clean Si(111)-2×2 with adatoms, band of the antisymmetric Si-H stretch of SiH2 bonded to C and Si (one mode per cell) at the reacting site after the step SiH3CH3(g) → SiH2CH3* + H* (at an adatom and the nearest rest atom (bare Si and bare Si)), 1.5 nm² cell by PBEsol (remark: not checked against measurements; the product may have lower forms) -> integrated IR absorption intensity per cell, polarised along the surface normal 0.1 km/mol
interstitial F at the coincidence interface of tetragonal MoSi2(110) with TiN(001), one solute atom per 1.06 nm², matched at 6:12 surface cells, rotated by 1.7°, TiN strained by 2.7% and -3.8% by RPBE (remark: the same calculation in r2SCAN missed its lab check; an idealized interface, with no sites tried inside the TiN) -> effect of solute on work of separation, per solute atom, Rice-Wang (positive = cohesion-enhancing, negative = embrittling), TiN-side fracture surface carrying the solute -3.04 eV
H interstitial near the Si2N2O–Si(001) interface, 1.3 Å into the Si from interface 2, bonded to 2 Si at charge +1, bonded to 1 Si at charge -1, Fermi level at the VBM of Si, against H2 molecules by HISS (remark: one site in one model; not checked against measurements) -> formation energy (q = +1) -0.06 eV, formation energy (q = 0) 0.96 eV, formation energy (q = -1) 1.93 eV
a-In-Zn-O (cation ratio In:Zn = 5:1), In atom (bonded to 5 O; 2.05 Å from the defect) at an O vacancy (charge +2; the missing O was bonded to 3 In; nearest metals In at 1.9 Å, In at 2.0 Å, In at 2.2 Å, In at 3.7 Å and In at 3.9 Å) by r²SCAN (remark: such values missed their lab check, which had only other elements; a learned potential made the glass) -> quadrupole coupling constant C_Q of ¹¹⁵In -353 MHz, quadrupolar asymmetry parameter η_Q 0.74